crystal & space group & case & theory & remark & result \\
\hline
rutile TiO$_{2}$ & P4$_{2}$/mnm & Os dopant on a Ti site (OsTi), net spin 3 μB at charge +1 and 2 μB at charge 0 & r2SCAN & depends on the cell's size; such energies were too low in their lab check & vertical photoionization energy (electron release from charge 0) 1.36 eV \\
β-Si$_{3}$N$_{4}$ & - & Ge dopant on a Si site adjacent to the H interstitial ($\mathrm{Ge_{Si}}$–$\mathrm{H_{i}}$), net spin 1 μB at charge -2 and 0 μB at charge -3, in a metastable form at charge -3 & HSE06 & it has rearranged away from the named sites; one charge is never the lowest (negative U); the pair isn't bound at some charges; such energies were too low in their lab check & vertical photoionization energy (electron release from charge -3) 1.13 eV; vertical emission energy if radiative (hole capture at charge -3) 4.64 eV \\
monoclinic ZrO$_{2}$ & P2$_{1}$/c & Se dopant on an O site (SeO), on the O site with 3 Zr neighbours at a mean 2.09 Å, net spin 0 μB at charge +8 and 1 μB at charge +7 & HSE06 & it has rearranged away from the named sites; one charge is never the lowest (negative U); an unsure charge correction; the host also self-traps holes; such energies were too low in their lab check & vertical photoionization energy (hole release from charge +8) 3.22 eV \\
bixbyite In2O3 & Ia-3 & Br on O's site, net spin 1 μB at charge +2 and 0 μB at charge +1 & HSE06 & the host also self-traps holes; such energies were too low in their lab check & vertical photoionization energy (hole release from charge +2) 1.66 eV \\
monoclinic HfO2 & P21/c & Al on Hf's site next to Al on Hf's site, net spin 1 μB at charge -1 and 0 μB at charge -2, in a metastable form at charge -1 & DD-r²SCAN & one charge is never the lowest (negative U); the host also self-traps holes; such values missed their lab check & vertical photoionization energy (hole release from charge -1) 3.08 eV \\
4H-SiC & P6$_{3}$mc & Cl dopant on a C site adjacent to the C self-interstitial ($\mathrm{Cl_{C}}$–$\mathrm{C_{i}}$), on the hexagonal site of C, net spin 1 μB at charge 0 and 0 μB at charge -1 & DD-r²SCAN & it has rearranged away from the named sites; such values missed their lab check & vertical photoionization energy (electron release from charge -1) 0.90 eV; vertical emission energy if radiative (hole capture at charge -1) 2.60 eV; vertical photoionization energy (hole release from charge 0) 3.49 eV \\
wurtzite AlN & P63mc & Os on Al's site, net spin 2 μB at charge -1 and 3 μB at charge -2 & r2SCAN & such energies were too low in their lab check & vertical photoionization energy (electron release from charge -2) 1.91 eV; vertical emission energy if radiative (hole capture at charge -2) 2.99 eV \\
α-Al$_{2}$O$_{3}$ & - & F dopant on an O site adjacent to the H interstitial ($\mathrm{F_{O}}$–$\mathrm{H_{i}}$), net spin 0 μB at charge +2 and 1 μB at charge +1, in a metastable form at charge +2 & HISS & one charge is never the lowest (negative U); the pair isn't bound at some charges; such values missed their lab check & vertical photoionization energy (electron release from charge +1) 7.98 eV; vertical emission energy if radiative (hole capture at charge +1) 1.47 eV \\